Calculated properties

formula & system & method & remark & result \\
\hline
beta-trisilicon tetranitride & Re-on-Si substitution (ReSi), charge +1, spin 1, about Cs symmetry, nucleus: Si with 4 N at 1.72 to 1.74 Å, 3.09 Å from the atom with the most spin, mean of 2 alike & DD-PBE0 on HSE06 geometries & - & net spin on the atom (in its Voronoi cell) 0.014 electrons \\
individual V adatom on the Ru(0001) slab with all fcc sites occupied by H atoms & - & RPBE & the same calculation in r2SCAN+rVV10 missed its lab check on metal adatoms & adsorption energy from the free atom (negative if bound) -3.684 eV \\
fluorinated MgO(111), with 13.1 bridging F per nm² & recoil ejection of MgF3 from the surface, single trajectory, E$_{recoil}$ = 19.11 eV, MgF$_3$ with its bridging ligands kicked collectively along the outward normal, 3 Mg–O + 6 F–Mg bonds to the surface, Mg depth 0.96 Å below the top atom, cell area 0.91 nm², 0 K & r2SCAN molecular dynamics & - & kinetic energy of the MgF3 along the normal (at 8.02 fs) 16.73 eV; kinetic energy of the MgF3 along the normal (at 16.02 fs) 13.25 eV; kinetic energy of the MgF3 along the normal (at 25.92 fs) 10.31 eV; kinetic energy of the MgF3 along the normal (at 36.05 fs) 8.60 eV; kinetic energy of the MgF3 along the normal (at 47.77 fs) 7.25 eV; kinetic energy of the MgF3 along the normal (at 61.13 fs) 6.02 eV \\
layered hexagonal (held flat) Al0.75Sc0.25N with Zn on 8.33% of the cation sites and Zr on 8.33% of the cation sites & stress-free, one quasi-random Al28Sc12Zr4Zn4N48 cell & DFT (LDA) & not checked against measurements & lattice constant a 3.423 Å; lattice constant c 4.300 Å \\
amorphous oxide of In and Zn in the atomic ratio 1:2 & Zn atom (bonded to 4 O at 1.91 to 2.04 Å), pristine structure from quench run 6 & r2SCAN with semicore states & such values missed their lab check; a learned potential made the glass & quadrupole coupling C_Q of ⁶⁷Zn 31.1 MHz \\
amorphous In-Ga-Zn oxide (In:Ga:Zn = 4:1:1) & O atom (bonded to 3 In; 3.14 Å from the defect) at an O vacancy holding two H (charge +2; as one H on metal and a hydroxyl; the missing O was bonded to 4 In; nearest metals In at 2.1 Å, In at 2.3 Å, In at 2.5 Å, In at 2.6 Å and Ga at 3.3 Å) & HSE06 on r2SCAN geometries & such values missed their lab check; a learned potential made the glass & quadrupole coupling C_Q of ¹⁷O 6.40 MHz \\
thermal ALD of Rh on Rh(211) from Rh(acac)(cod), then HCOOH & doses: 10 Pa for 2 s then 100 Pa for 10 s, with 5 s purges, acac: acetylacetonate, cod: 1,5-cyclooctadiene & a mean-field microkinetic model on RPBE//rev-vdW-DF2 (worse than guessing on published processes) & this model missed its lab check; every site acts as a step edge in the model; the precursor already loosens a ligand as it lands; the model has no sink for the precursor's carbon, so any that stays limits growth & lowest temperature of the ALD window (scanned from 50 to 400 °C) 275 °C \\
Mo(N(CH3)2)4 adsorbed on Mo(110) precovered with 9.1 CO per nm² & 1.75 nm² surface supercell & rev-vdW-DF2 & - & longest Mo-N bond length within the adsorbate 1.99 Å; longest C-N bond length within the adsorbate 1.47 Å; C-H bond length within the adsorbate 1.15 Å \\